Calculated properties

Crystal & System & Method & Remark & net Nb GPC at 100 °C [atoms/nm²] & net Si GPC at 100 °C [atoms/nm²] & net Nb GPC at 200 °C [atoms/nm²] & net Si GPC at 200 °C [atoms/nm²] & net Nb GPC at 300 °C [atoms/nm²] & net Si GPC at 300 °C [atoms/nm²] \\
\hline
thermal atomic layer deposition of NbSi2 from NbI5 followed by Si3H8 on the Si-terminated NbSi2(10-12) surface & doses: 10 Pa for 2 s then 100 Pa for 10 s, with 5 s purges & a mean-field microkinetic model on RPBE//rev-vdW-DF2 (worse than guessing on published processes) & this model missed its lab check; saturation is unsure, as dense layers rebuild the surface; etching; that may be false, as this functional puts deposition too far uphill; the amount may depend on the film's assumed reach & -1.3 & -2.6 & -5.0 & -10 & -5.0 & -10 \\